First-principles data

Formula, Case, Functional, Remark, Result
monoclinic zirconium(IV) oxide, "C(i) defect, most stable geometry for each charge state", HSE06 hybrid DFT, not checked against measurements, "lowest eigenvalue of the elastic dipole tensor in charge state +2, with the Fermi level at the VBM (positive for lattice expansion) 4.9 eV; median eigenvalue of Pij for q = +2 and EF = Ev (positive = lattice expansion) 9.0 eV; largest principal value of the elastic dipole tensor in charge state +2 with the Fermi level at the VBM (positive for lattice expansion) 12.7 eV"
bare (111) surface of cubic bixbyite In2O3, "C atom (in C5H7O2; bonded to O and 2 C; one of 2 alike) of reacted acetylacetone (enol) (split into C5H7O2 (on In) and H (on O)), areal coverage of 0.56 per square nanometer", HSE06 ΔSCF on r2SCAN+rVV10 geometries, "other products may be lower; less sure, as electrons probably drifted into a level that the hole pulls down", "C 1s binding energy (referenced to the vacuum level of the adsorbate-free surface, calibrated to one measured line) 292.48 eV"
restructured clean β-Ga2O3(010) after a surface hydrogen uptake of 14.6 atoms nm⁻², 1.37 nm² surface cell, r2SCAN+rVV10, "a rebuilt layer, which a real surface needn't reach", "mean Bader charge before modification of surface O bonded to 1 H of the added atoms -1.29 e; mean QTAIM (Bader) atomic charge of surface O in the modified surface, 1 added H attached -1.28 e; initial mean bond distance to back-bonded Ga neighbors, intact bonds, for surface O that takes up 1 added H 1.887 Å; mean interatomic distance along intact O–Ga back bonds in the modified surface, for surface O binding 1 added H 1.932 Å"
NH2-functionalized (101) face of α-cristobalite SiO2 (4.9 groups/nm²), "band of the rock of NH2 bonded to Si (mixed with the Si-N stretch of NH2 bonded to Si; motion of the slab's own bonds; 8 modes per cell) at the reacting site before the step N-H* + HfCl4 → N-HfCl3* + HCl, cell area 1.6 nm²", DFT (PBEsol), such values missed their lab check in r2SCAN+rVV10; one of several forms of this termination, intensity-weighted band center in the harmonic approximation 909 cm-1